Relaxed structures from a DFT study of interstitial Co at the perfect screw dislocation in Ge (Fd-3m)

They can include metastable forms and reference structures, such as a clean host or a free molecule. Learned potentials proposed many of the starting structures, and made any amorphous part.

The defect in the dipole's cell (CoGe576, charge +1, net moment 1.2 μB), relaxed in r2SCAN:
577
Lattice="21.2816 -19.7002 2.0054 20.7081 19.7002 -2.014 0 0 16.0607" pbc="T T T"
Ge 30.173 10.249 -1.006
Ge 27.839 9.474 -0.783
Ge 13.866 6.901 -0.659
Ge 13.873 9.359 -0.723
Ge 25.524 6.189 -0.573
Ge 16.19 10.203 -0.582
Ge 23.174 10.287 -0.572
Ge 25.487 13.592 -0.611
Ge 18.552 6.139 -0.492
Ge 20.866 6.984 -0.484
Ge 20.857 9.445 -0.527
Ge 16.191 12.664 -0.544
Ge 23.167 12.75 -0.517
Ge 18.503 13.508 -0.47
Ge 18.583 3.68 -0.347
Ge 18.483 15.967 -0.325
Ge 20.785 16.824 -0.309
Ge 20.719 19.28 -0.051
Ge 14.187 -0.476 0.047
Ge 16.444 0.378 -0.035
Ge 40.815 0.406 0.005
Ge 5.835 0.471 0.085
Ge 30.064 0.556 0.343
Ge 25.756 -3.664 0.411
Ge 14.111 -2.94 0.374
Ge 5.712 2.92 0.375
Ge 36.075 3.627 0.405
Ge 33.762 2.764 0.533
Ge 28.08 -2.837 0.574
Ge 8.045 3.669 0.631
Ge 11.825 -6.298 0.748
Ge 11.832 -3.877 0.667
Ge 8.045 6.147 0.736
Ge 30.481 -7.005 0.903
Ge 31.351 6.968 0.876
Ge 30.471 -9.463 0.969
Ge 10.366 9.403 1.023
Ge 31.358 9.43 0.95
Ge 9.471 -6.989 1.082
Ge 10.362 6.94 1.098
Ge 32.79 -6.184 1.239
Ge 28.996 6.278 1.207
Ge 12.7 10.184 1.242
Ge 32.793 -3.706 1.347
Ge 28.985 3.857 1.283
Ge 26.676 10.291 1.275
Ge 26.674 12.759 1.341
Ge 7.062 -2.775 1.439
Ge 12.75 2.796 1.403
Ge 15.05 6.103 1.396
Ge 24.357 7.01 1.445
Ge 17.363 9.4 1.441
Ge 24.35 9.472 1.415
Ge 15.068 3.641 1.548
Ge 22.04 6.171 1.529
Ge 17.369 6.94 1.49
Ge 19.679 10.243 1.481
Ge 19.67 12.703 1.53
Ge 15.018 13.478 1.454
Ge 21.982 13.548 1.516
Ge 4.748 -3.639 1.562
Ge 35.119 -2.94 1.604
Ge 26.709 2.913 1.574
Ge 10.752 -0.569 1.675
Ge 19.757 2.858 1.695
Ge 22.062 3.709 1.668
Ge 21.95 16.006 1.668
Ge 35.022 -0.49 1.909
Ge 26.635 0.445 1.899
Ge 17.535 -0.453 2.034
Ge 24.375 -0.399 1.99
Ge 2.291 0.44 1.989
Ge 12.969 0.368 1.963
Ge 19.835 0.403 1.979
Ge 37.328 0.375 2
Ge 6.971 -0.34 2.116
Ge 20.04 -16.838 2.277
Ge 22.344 -15.983 2.298
Ge 22.234 -3.698 2.302
Ge 17.588 -2.911 2.276
Ge 24.539 -2.845 2.344
Ge 22.321 -13.524 2.437
Ge 19.956 -7 2.442
Ge 15.282 -3.756 2.382
Ge 37.262 2.825 2.36
Ge 4.542 3.741 2.389
Ge 17.658 -12.764 2.48
Ge 24.635 -12.684 2.513
Ge 17.649 -10.302 2.532
Ge 24.635 -10.223 2.548
Ge 19.967 -9.461 2.488
Ge 15.3 -6.214 2.525
Ge 22.27 -6.157 2.452
Ge 15.338 -13.605 2.573
Ge 26.959 -6.923 2.624
Ge 10.623 -2.894 2.615
Ge 12.985 -9.499 2.737
Ge 26.952 -9.381 2.69
Ge 12.987 -7.047 2.742
Ge 29.315 -3.659 2.706
Ge 32.549 3.645 2.663
Ge 29.298 -6.133 2.827
Ge 9.198 3.005 2.765
Ge 32.545 6.114 2.805
Ge 9.1 0.596 3.049
Ge 30.088 0.604 2.957
Ge 30.176 10.267 3.015
Ge 33.989 -7.062 3.244
Ge 8.299 -6.131 3.161
Ge 30.195 3.016 3.209
Ge 11.551 6.104 3.174
Ge 8.313 -3.656 3.283
Ge 11.552 3.635 3.318
Ge 27.84 7.031 3.272
Ge 13.869 9.388 3.299
Ge 27.842 9.489 3.264
Ge 31.628 -2.903 3.362
Ge 25.522 6.203 3.449
Ge 13.874 6.924 3.364
Ge 16.192 10.209 3.434
Ge 23.171 10.28 3.438
Ge 25.483 13.579 3.391
Ge 18.545 6.13 3.52
Ge 20.86 6.976 3.526
Ge 20.854 9.437 3.485
Ge 16.186 12.669 3.471
Ge 23.165 12.74 3.493
Ge 18.498 13.515 3.547
Ge 36.284 -3.764 3.607
Ge 3.544 -2.836 3.632
Ge 16.26 2.817 3.615
Ge 25.536 3.743 3.572
Ge 38.59 -2.913 3.704
Ge 23.231 2.897 3.697
Ge 18.571 3.669 3.664
Ge 18.469 15.976 3.693
Ge 20.774 16.827 3.712
Ge 27.96 -0.342 3.865
Ge 38.548 -0.455 3.951
Ge 3.376 -0.392 3.989
Ge 20.999 -0.42 4.016
Ge 16.305 0.37 3.989
Ge 23.28 0.443 3.981
Ge 33.98 0.372 4.02
Ge 40.843 0.402 3.998
Ge 20.693 19.281 3.999
Ge 13.986 -0.49 4.098
Ge 5.634 0.459 4.068
Ge 23.52 -16.806 4.279
Ge 18.865 -16.026 4.321
Ge 18.755 -3.731 4.3
Ge 21.057 -2.876 4.271
Ge 31.767 -0.576 4.28
Ge 18.789 -6.19 4.442
Ge 25.74 -3.64 4.416
Ge 14.111 -2.939 4.39
Ge 5.71 2.922 4.393
Ge 36.072 3.646 4.43
Ge 18.835 -13.565 4.466
Ge 25.807 -13.502 4.524
Ge 21.151 -12.72 4.455
Ge 21.143 -10.258 4.498
Ge 23.461 -9.416 4.54
Ge 16.475 -7.029 4.521
Ge 23.454 -6.953 4.485
Ge 28.056 -2.777 4.543
Ge 14.167 -12.786 4.628
Ge 16.48 -9.489 4.556
Ge 25.773 -6.108 4.583
Ge 11.778 -3.688 4.645
Ge 33.755 2.802 4.571
Ge 28.128 -12.688 4.698
Ge 14.165 -10.33 4.695
Ge 28.13 -10.231 4.713
Ge 11.782 -6.167 4.75
Ge 7.989 3.858 4.687
Ge 8 6.278 4.766
Ge 30.468 -6.991 4.901
Ge 31.358 6.957 4.881
Ge 30.459 -9.453 4.971
Ge 10.367 9.421 5.028
Ge 31.357 9.423 4.96
Ge 9.466 -6.966 5.109
Ge 10.356 6.961 5.102
Ge 32.823 -6.302 5.232
Ge 29.035 6.176 5.229
Ge 32.824 -3.882 5.319
Ge 29.031 3.707 5.315
Ge 12.697 10.199 5.281
Ge 26.658 10.319 5.293
Ge 7.074 -2.816 5.42
Ge 15.05 6.088 5.411
Ge 24.342 9.478 5.43
Ge 26.657 12.774 5.363
Ge 12.762 2.756 5.452
Ge 22.031 6.175 5.543
Ge 17.369 6.934 5.506
Ge 24.344 7.02 5.458
Ge 17.364 9.397 5.455
Ge 19.682 10.241 5.495
Ge 19.675 12.703 5.541
Ge 15.017 13.48 5.473
Ge 21.991 13.55 5.528
Ge 4.756 -3.661 5.563
Ge 35.105 -2.944 5.613
Ge 26.706 2.932 5.586
Ge 15.078 3.62 5.57
Ge 9.069 0.55 5.691
Ge 19.749 2.86 5.707
Ge 22.053 3.716 5.679
Ge 21.961 16.011 5.676
Ge 35.186 -0.48 5.939
Ge 26.815 0.482 5.88
Ge 17.534 -0.456 6
Ge 6.854 -0.388 5.981
Ge 24.499 -0.381 5.993
Ge 19.815 0.404 5.967
Ge 37.443 0.373 6.015
Ge 12.851 0.322 6.129
Ge 2.285 0.437 6.061
Ge 20.047 -16.843 6.29
Ge 22.352 -15.993 6.311
Ge 22.227 -3.687 6.312
Ge 17.587 -2.911 6.287
Ge 24.528 -2.83 6.349
Ge 15.282 -3.759 6.404
Ge 37.277 2.819 6.366
Ge 4.538 3.741 6.403
Ge 22.327 -13.532 6.451
Ge 17.66 -12.755 6.498
Ge 24.642 -12.691 6.528
Ge 17.652 -10.294 6.549
Ge 19.969 -9.453 6.506
Ge 19.96 -6.993 6.461
Ge 15.302 -6.218 6.533
Ge 22.275 -6.148 6.468
Ge 15.342 -13.593 6.599
Ge 24.633 -10.231 6.562
Ge 26.95 -6.951 6.63
Ge 9.199 2.874 6.632
Ge 12.981 -9.494 6.721
Ge 26.959 -9.417 6.697
Ge 12.979 -7.034 6.707
Ge 29.255 -3.661 6.677
Ge 32.517 3.647 6.7
Ge 29.273 -6.134 6.828
Ge 10.625 -3.022 6.778
Ge 32.529 6.12 6.827
Ge 31.73 -0.62 6.893
Ge 30.174 10.254 7.026
Ge 10.722 -0.613 7.064
Ge 8.278 -6.126 7.188
Ge 31.601 -3.023 7.233
Ge 11.529 6.105 7.178
Ge 27.832 7.041 7.242
Ge 33.984 -7.046 7.296
Ge 8.275 -3.657 7.332
Ge 30.193 2.916 7.322
Ge 11.511 3.632 7.299
Ge 13.873 9.36 7.309
Ge 27.837 9.489 7.252
Ge 13.866 6.901 7.373
Ge 16.19 10.204 7.447
Ge 25.488 13.591 7.421
Ge 18.553 6.139 7.539
Ge 25.517 6.213 7.453
Ge 20.867 6.983 7.547
Ge 20.858 9.444 7.504
Ge 23.175 10.287 7.458
Ge 16.189 12.665 7.484
Ge 23.167 12.749 7.514
Ge 36.272 -3.763 7.616
Ge 3.566 -2.84 7.636
Ge 16.28 2.825 7.642
Ge 25.524 3.761 7.58
Ge 18.502 13.508 7.559
Ge 38.576 -2.911 7.729
Ge 23.223 2.9 7.702
Ge 18.584 3.68 7.685
Ge 18.476 15.967 7.7
Ge 20.781 16.823 7.719
Ge 33.839 0.317 7.881
Ge 38.517 -0.458 8.02
Ge 3.519 -0.392 8.011
Ge 20.979 -0.417 8.007
Ge 27.848 -0.374 8.003
Ge 16.446 0.378 7.997
Ge 23.277 0.442 7.951
Ge 40.802 0.403 8.042
Ge 20.714 19.279 7.981
Ge 14.188 -0.475 8.079
Ge 5.837 0.472 8.117
Ge 30.074 0.588 8.185
Ge 23.513 -16.805 8.307
Ge 18.871 -16.022 8.332
Ge 18.76 -3.723 8.318
Ge 21.067 -2.872 8.294
Ge 25.699 -3.661 8.407
Ge 14.114 -2.939 8.406
Ge 5.713 2.921 8.406
Ge 36.066 3.621 8.431
Ge 18.841 -13.563 8.478
Ge 25.808 -13.501 8.549
Ge 21.154 -12.72 8.466
Ge 21.144 -10.26 8.511
Ge 16.469 -7.027 8.538
Ge 23.451 -6.959 8.501
Ge 18.785 -6.184 8.459
Ge 27.993 -2.812 8.545
Ge 14.152 -12.771 8.646
Ge 16.476 -9.487 8.573
Ge 23.46 -9.419 8.553
Ge 25.769 -6.121 8.592
Ge 33.749 2.754 8.554
Ge 14.149 -10.303 8.708
Ge 11.835 -3.875 8.699
Ge 8.045 3.671 8.662
Ge 28.121 -12.666 8.765
Ge 28.126 -10.213 8.759
Ge 11.827 -6.295 8.779
Ge 8.045 6.15 8.765
Ge 30.471 -6.984 8.896
Ge 31.356 6.971 8.907
Ge 30.465 -9.45 8.985
Ge 10.364 9.414 9.042
Ge 31.361 9.433 8.981
Ge 9.473 -6.985 9.114
Ge 10.361 6.947 9.124
Ge 29 6.286 9.232
Ge 32.785 -6.194 9.252
Ge 28.988 3.867 9.293
Ge 12.698 10.192 9.271
Ge 26.677 10.292 9.313
Ge 32.756 -3.723 9.352
Ge 12.751 2.797 9.434
Ge 15.051 6.105 9.427
Ge 24.35 9.476 9.449
Ge 26.674 12.76 9.376
Ge 7.063 -2.775 9.469
Ge 17.37 6.941 9.52
Ge 24.356 7.015 9.48
Ge 17.363 9.401 9.472
Ge 19.679 10.243 9.512
Ge 15.016 13.482 9.481
Ge 21.982 13.547 9.546
Ge 4.749 -3.64 9.593
Ge 35.09 -2.955 9.631
Ge 26.697 2.965 9.583
Ge 15.069 3.642 9.58
Ge 22.041 6.172 9.562
Ge 19.669 12.703 9.56
Ge 10.753 -0.568 9.706
Ge 19.759 2.859 9.727
Ge 22.065 3.711 9.7
Ge 21.949 16.005 9.695
Ge 34.949 -0.507 9.923
Ge 26.638 0.518 9.9
Ge 24.39 -0.376 10.014
Ge 2.288 0.44 10.02
Ge 12.969 0.369 9.994
Ge 19.84 0.404 10.011
Ge 37.275 0.367 10.031
Ge 17.539 -0.452 10.066
Ge 6.973 -0.34 10.146
Ge 20.036 -16.84 10.31
Ge 22.342 -15.984 10.33
Ge 22.248 -3.688 10.341
Ge 17.594 -2.91 10.311
Ge 15.287 -3.754 10.415
Ge 24.557 -2.823 10.376
Ge 37.246 2.819 10.39
Ge 4.543 3.742 10.419
Ge 22.321 -13.524 10.468
Ge 17.655 -12.766 10.51
Ge 24.636 -12.682 10.544
Ge 19.969 -9.458 10.519
Ge 19.961 -6.996 10.474
Ge 22.278 -6.149 10.485
Ge 15.334 -13.609 10.601
Ge 17.65 -10.302 10.563
Ge 24.636 -10.219 10.578
Ge 15.302 -6.212 10.557
Ge 29.199 -3.685 10.641
Ge 10.624 -2.893 10.646
Ge 26.954 -9.374 10.719
Ge 26.961 -6.911 10.652
Ge 32.543 3.634 10.691
Ge 12.987 -9.496 10.768
Ge 12.989 -7.046 10.773
Ge 29.314 -6.142 10.847
Ge 30.219 0.614 10.765
Ge 9.199 3.007 10.795
Ge 32.546 6.105 10.835
Ge 30.177 10.264 11.047
Ge 9.101 0.597 11.079
Ge 8.299 -6.13 11.193
Ge 30.18 2.995 11.218
Ge 11.549 6.111 11.202
Ge 33.984 -7.053 11.272
Ge 8.313 -3.655 11.314
Ge 11.551 3.64 11.346
Ge 27.848 7.016 11.308
Ge 13.866 9.395 11.33
Ge 27.846 9.478 11.298
Ge 31.69 -2.92 11.408
Ge 13.872 6.929 11.394
Ge 25.483 13.579 11.424
Co 29.82 -1.557 11.539
Ge 25.523 6.206 11.485
Ge 20.853 9.437 11.517
Ge 16.19 10.212 11.464
Ge 23.171 10.279 11.472
Ge 16.183 12.672 11.501
Ge 23.164 12.74 11.526
Ge 36.282 -3.76 11.632
Ge 16.261 2.817 11.646
Ge 25.541 3.747 11.609
Ge 18.545 6.131 11.551
Ge 20.861 6.977 11.559
Ge 18.497 13.516 11.576
Ge 38.588 -2.912 11.729
Ge 3.544 -2.836 11.661
Ge 23.236 2.899 11.73
Ge 18.573 3.67 11.696
Ge 18.471 15.977 11.719
Ge 20.776 16.827 11.738
Ge 27.933 -0.272 11.853
Ge 38.527 -0.454 11.976
Ge 3.378 -0.392 12.017
Ge 21.009 -0.418 12.047
Ge 16.306 0.37 12.019
Ge 23.293 0.444 12.015
Ge 40.829 0.402 12.024
Ge 20.693 19.282 12.021
Ge 13.987 -0.49 12.129
Ge 33.921 0.335 12.07
Ge 5.635 0.46 12.096
Ge 23.52 -16.806 12.31
Ge 18.765 -3.729 12.334
Ge 21.07 -2.874 12.312
Ge 18.854 -16.031 12.351
Ge 14.111 -2.939 12.42
Ge 5.711 2.923 12.423
Ge 18.831 -13.568 12.496
Ge 21.149 -12.72 12.485
Ge 21.145 -10.256 12.528
Ge 23.468 -6.944 12.517
Ge 18.792 -6.189 12.474
Ge 25.775 -3.613 12.455
Ge 31.688 -0.505 12.519
Ge 36.055 3.637 12.46
Ge 25.808 -13.5 12.554
Ge 16.48 -9.49 12.586
Ge 23.466 -9.411 12.571
Ge 16.477 -7.029 12.551
Ge 25.792 -6.092 12.618
Ge 33.736 2.781 12.606
Ge 14.166 -12.79 12.658
Ge 28.13 -12.684 12.728
Ge 14.165 -10.333 12.725
Ge 28.133 -10.224 12.743
Ge 11.778 -3.689 12.676
Ge 28.127 -2.86 12.681
Ge 7.99 3.86 12.716
Ge 11.782 -6.168 12.781
Ge 8.001 6.28 12.796
Ge 30.483 -6.98 12.94
Ge 31.358 6.943 12.912
Ge 30.465 -9.445 12.995
Ge 31.355 9.412 12.991
Ge 9.466 -6.969 13.14
Ge 10.356 6.966 13.131
Ge 10.367 9.428 13.06
Ge 32.835 -6.28 13.268
Ge 29.045 6.13 13.26
Ge 12.696 10.208 13.314
Ge 26.659 10.313 13.324
Ge 32.867 -3.853 13.375
Ge 7.072 -2.816 13.45
Ge 29.04 3.641 13.369
Ge 15.049 6.089 13.44
Ge 26.657 12.77 13.394
Ge 12.761 2.758 13.481
Ge 17.368 6.935 13.536
Ge 24.347 7.013 13.497
Ge 17.363 9.398 13.485
Ge 24.344 9.473 13.465
Ge 19.681 10.242 13.525
Ge 15.021 13.482 13.508
Ge 4.754 -3.66 13.594
Ge 26.705 2.899 13.617
Ge 15.077 3.621 13.598
Ge 22.033 6.174 13.576
Ge 19.674 12.704 13.571
Ge 21.989 13.551 13.559
Ge 35.14 -2.937 13.658
Ge 9.068 0.551 13.72
Ge 19.752 2.86 13.738
Ge 22.057 3.714 13.713
Ge 21.96 16.012 13.706
Ge 26.829 0.439 13.927
Ge 17.535 -0.457 14.029
Ge 35.179 -0.475 13.98
Ge 6.853 -0.388 14.01
Ge 24.503 -0.39 14.035
Ge 19.819 0.404 13.997
Ge 37.437 0.377 14.047
Ge 2.285 0.437 14.086
Ge 12.849 0.323 14.158
Ge 20.042 -16.844 14.318
Ge 22.348 -15.994 14.339
Ge 17.586 -2.912 14.315
Ge 15.281 -3.761 14.433
Ge 22.25 -3.687 14.352
Ge 24.563 -2.835 14.405
Ge 37.273 2.822 14.395
Ge 4.538 3.74 14.432
Ge 22.326 -13.534 14.48
Ge 17.655 -12.759 14.529
Ge 19.97 -9.454 14.536
Ge 19.964 -6.993 14.491
Ge 22.28 -6.148 14.5
Ge 15.336 -13.601 14.63
Ge 24.64 -12.692 14.558
Ge 17.651 -10.297 14.579
Ge 24.634 -10.233 14.593
Ge 15.3 -6.22 14.563
Ge 26.959 -9.422 14.729
Ge 12.978 -7.039 14.737
Ge 26.957 -6.957 14.667
Ge 9.199 2.874 14.662
Ge 32.507 3.627 14.741
Ge 12.978 -9.501 14.752
Ge 29.303 -3.743 14.772
Ge 10.624 -3.022 14.808
Ge 29.294 -6.19 14.898
Ge 32.524 6.104 14.861
Ge 10.721 -0.613 15.093
Ge 31.747 -0.601 15.104
Ge 8.278 -6.127 15.218
Ge 11.528 6.106 15.208
Ge 33.983 -7.035 15.336
Ge 31.632 -3.027 15.291
Ge 11.51 3.633 15.328
Ge 27.838 7.019 15.268
Ge 8.273 -3.657 15.362
Ge 30.198 2.863 15.406
Ge 25.537 3.728 15.624
Ge 36.297 -3.761 15.657
Ge 3.565 -2.839 15.666
Ge 16.279 2.824 15.671
Ge 23.226 2.893 15.737
Ge 38.594 -2.909 15.761
Ge 38.536 -0.455 16.041
Ge 3.517 -0.391 16.039
Ge 20.976 -0.421 16.038
Ge 33.881 0.326 15.962
Ge 23.275 0.436 15.987
Ge 27.869 -0.412 16.056
Ge 23.513 -16.805 16.335
Ge 18.755 -3.725 16.345
Ge 21.061 -2.876 16.32
Ge 18.869 -16.021 16.361
Ge 18.84 -13.563 16.508
Ge 21.154 -12.72 16.495
Ge 21.145 -10.26 16.541
Ge 23.455 -6.959 16.532
Ge 18.782 -6.187 16.487
Ge 25.809 -13.502 16.578
Ge 16.473 -9.491 16.602
Ge 23.462 -9.42 16.584
Ge 16.467 -7.03 16.567
Ge 25.775 -6.126 16.629
Ge 14.148 -12.78 16.678
Ge 14.146 -10.31 16.739
Ge 28.122 -12.669 16.796
Ge 28.128 -10.216 16.792
